First-principles data

Task: estimate the r2SCAN+rVV10 result for the reaction O-V(C5H5)* + H2O → O-V(OH)* + CpH (co-reactant's ligand exchange; following O-H* + VCp2 → O-V(C5H5)* + CpH; the grafted V is bonded to one O and one OH of the surface) on silanol-terminated SiO2(101) in the α-cristobalite structure, α_OH = 4.9 OH/nm² (single silanols only) (1.63 nm² simulation cell).
Answer: ZPE contribution to the surface reaction barrier E_a, referenced to the adsorbed reactant -0.14 eV, difference in zero-point energy between the transition state and the separated reactants -0.02 eV, zero-point energy correction to the adsorption energy before reaction 0.11 eV and ΔZPE of reaction (separated reactants → separated products) 0.02 eV